DFT results

[optB88-vdW//r2SCAN+rVV10] bare W(110) slab, reaction C4H9S* + H2 → BuSH + H* at a full inhibitor layer of butanethiol (bound by BuSH → C4H9S* + ½ H2; 6.1 per nm²), 1.48 nm² cell (remark: r2SCAN+rVV10 missed its lab check on layers' densities and losses): reaction energy before product desorption, relative to the separated reactants = 0.73 eV, reaction energy from the separated reactants to the separated products = 2.34 eV, reaction energy for desorption of the gaseous product = 1.61 eV
[r2SCAN+rVV10] a-HfO2 (6.7 OH/nm²), reaction HfCl4 → HfCl3* + Cl* at a full inhibitor layer of butyltrihydroxysilane (bound by Si(nBu)(OH)3 + OH* → SiC4H11O3* + H2O; 4.2 per nm²), less one molecule per cell,, 1.19 nm² cell (remark: not checked against measurements; one patch of a glass that a learned potential made; other bonds change too; the inhibitors move aside, over an unknown barrier; the reference layer relaxed to a lower form): reaction energy before product desorption, relative to the separated reactants = -1.64 eV
[rev-vdW-DF2//r2SCAN+rVV10] bare Cu(111) slab, reaction HfCl4 → HfCl3* + Cl* at a full inhibitor layer of isopropanol (bound by iPrOH → C3H7O* + ½ H2; 3.4 per nm²), 1.48 nm² cell (remark: not checked against measurements; includes a rearrangement of the surface; the inhibitors move aside, over an unknown barrier): reaction energy before product desorption, relative to the separated reactants = -1.83 eV
[optB88-vdW//r2SCAN+rVV10] a-SiO2 surface terminated by 4.1 Si-CH3 nm⁻², reaction Hf(NEtMe)4 → Hf(NEtMe)3* + NEtMe* (opening one of the surface's Si-O bonds; Hf(NEtMe)4 = tetrakis(ethylmethylamido)hafnium), 1.45 nm² cell (remark: not checked against measurements; may include the release of crowding strain; one patch of a glass that a learned potential made; the slab may have a lower form): reaction energy to the adsorbed products relative to the separated reactants (annealed surface) = -0.90 eV
[optB88-vdW//r2SCAN+rVV10] native oxide of Co metal (wurtzite CoO(0001) model, 5.7 bridging OH groups per nm²), reaction O-H* + MoO2Cl2 → O-MoO2Cl* + HCl at a full inhibitor layer of 3-hexyne (bound by hexyne + H* → C6H11*; 2.8 per nm²), less one molecule per cell,, 1.40 nm² cell (remark: not checked against measurements; other bonds change too; this method nearly closes the oxide's gap): reaction energy before product desorption, relative to the separated reactants = -1.86 eV, reaction energy from the separated reactants to the separated products = -1.81 eV
[rev-vdW-DF2//r2SCAN+rVV10] pristine (100) surface of TiN, reaction [C8H17S]* + MoCl5 → Cl* + [C8H17S]MoCl4 at a full inhibitor layer of 1-octanethiol (bound by OctSH → C8H17S* + ½ H2; 5.6 per nm²), less one molecule per cell,, 1.78 nm² cell (remark: not checked against measurements; the reference layer relaxed to a lower form): reaction energy from the separated reactants to the separated products = 0.00 eV
[optB88-vdW//r2SCAN+rVV10] Si(100)-(2×1), with one H on each dimer atom, carrying the product of Si-H* + Ru(dmpd)2 → Si-Ru(dmpd)* + Hdmpd (with further changes of bonds), reaction RuH(dmpd)* + H2 → RuH2* + Hdmpd, 1.18 nm² cell (remark: not checked against measurements; other bonds change too; the precursor's own reaction is doubtful): reaction energy before product desorption, relative to the separated reactants = -0.03 eV, reaction energy from the separated reactants to the separated products = 1.75 eV, reaction energy for desorption of the gaseous product = 1.79 eV
[r2SCAN+rVV10] clean c-TaN(100), distorted, reaction Si(nPr)(OMe)3 → C6H15O3Si* + H* (by C-H scission, on the surface's metal atoms; Si(nPr)(OMe)3 = trimethoxy(propyl)silane), 1.54 nm² cell (remark: not checked against measurements; a structure isn't fully relaxed; the ideal slab's distortion is peculiar to this cell): reaction energy before product desorption, relative to the separated reactants = -3.63 eV
[optB88-vdW//r2SCAN+rVV10] Si-OH/Ge-H-terminated Si0.5Ge0.5(100), every dimer having OH on its Si and H on its Ge, on alternate sides of the row, reaction O-[C3H9Si]* + MoO2Cl2 → O-MoOCl2(O[C3H9Si])* at a full inhibitor layer of (dimethylamino)trimethylsilane (bound by SiMe3(NMe2) + H* → SiC3H9* + C2H7N; 3.3 per nm²), 1.22 nm² cell (remark: not checked against measurements; one random arrangement of the alloy): reaction energy before product desorption, relative to the separated reactants = 0.69 eV
[HSE06-D3(BJ)//r2SCAN+rVV10] OH/NH-covered β-Si3N4(0001), with 6.0 OH nm⁻² and 6.0 NH nm⁻², reaction O-H* + Si(nPr)(OMe)3 → O-Si(nPr)(OMe)2* + MeOH (Si(nPr)(OMe)3 = trimethoxy(propyl)silane), 1.50 nm² cell (remark: not checked against measurements; the slab has a lower form): reaction energy before product desorption, relative to the separated reactants = -0.90 eV, reaction energy from the separated reactants to the separated products = -0.83 eV, reaction energy for desorption of the gaseous product = 0.06 eV
[r2SCAN+rVV10] amorphous WO3 with 4.1 OH per nm² (a model of tungsten's native oxide), reaction O-H* + Ru(EtCp)(dmpd) → O-Ru(EtCp)* + Hdmpd (Ru(EtCp)(dmpd) = (2,4-dimethylpentadienyl)(ethylcyclopentadienyl)ruthenium), 1.46 nm² cell (remark: not checked against measurements; one patch of a glass that a learned potential made): reaction energy before product desorption, relative to the separated reactants = -1.26 eV, reaction energy from the separated reactants to the separated products = 0.19 eV, reaction energy for desorption of the gaseous product = 1.45 eV
[optB88-vdW//r2SCAN+rVV10] amorphous MoO3 with 4.1 OH per nm² (a model of molybdenum's native oxide), reaction [C4H9S]* + Ru(tmm)(CO)3 → [C4H9S]Ru(tmm)(CO)2* + CO (Ru(tmm)(CO)3 = tricarbonyl(trimethylenemethane)ruthenium) at a full inhibitor layer of butanethiol (bound by BuSH + OH* → C4H9S* + H2O; 4.1 per nm²), 1.46 nm² cell (remark: not checked against measurements; one patch of a glass that a learned potential made): reaction energy before product desorption, relative to the separated reactants = 0.65 eV, reaction energy from the separated reactants to the separated products = 0.83 eV
[r2SCAN+rVV10] a-Al2O3 (7.2 OH/nm²), reaction C4H7O2* + H2 → nPrCOOH + H* at a full inhibitor layer of butanoic acid (bound by nPrCOOH + OH* → C4H7O2* + H2O; 4.5 per nm²), 1.11 nm² cell (remark: this method missed its lab check on layers' densities and losses; one patch of a glass that a learned potential made; the reference surface relaxed to a lower form; the slab has a lower form): reaction energy before product desorption, relative to the separated reactants = 1.29 eV, reaction energy from the separated reactants to the separated products = 2.10 eV, reaction energy for desorption of the gaseous product = 0.81 eV
[optB88-vdW//r2SCAN+rVV10] hydroxylated monoclinic ZrO2(-111), with 4.5 bridging OH per nm², carrying the product of O-H* + Ru(EtCp)(dmpd) → O-Ru(EtCp)* + Hdmpd, reaction Ru(EtCp)* + H2 → RuH(EtCp)* + H* (with that H on an atom that held the fragment), 1.33 nm² cell (remark: not checked against measurements; the reference surface relaxed to a lower form; the surface rearranged as it relaxed): reaction energy before product desorption, relative to the separated reactants = -0.57 eV
[HSE06-D3(BJ)//r2SCAN+rVV10] amorphous InGaZnO4 with 6.9 OH per nm², reaction MoF6 → MoF5* + F* (with one of the surface's O pulled off it and onto the Mo), 1.16 nm² cell (remark: not checked against measurements; one patch of a glass that a learned potential made; other bonds change too; the slab has a lower form): reaction energy before product desorption, relative to the separated reactants = -2.48 eV
[rev-vdW-DF2//r2SCAN+rVV10] Cu2O(100) slab with 5.6 bridge-bonded OH per nm² (native Cu oxide model), reaction O-[C6H11]* + Ru(EtCp)2 → O-Ru(EtCp)* + [C6H11]EtCp (Ru(EtCp)2 = bis(ethylcyclopentadienyl)ruthenium) at a full inhibitor layer of 3-hexyne (bound by hexyne + H* → C6H11*; 2.8 per nm²), less one molecule per cell,, 1.43 nm² cell (remark: not checked against measurements): reaction energy before product desorption, relative to the separated reactants = 1.52 eV, reaction energy from the separated reactants to the separated products = 1.64 eV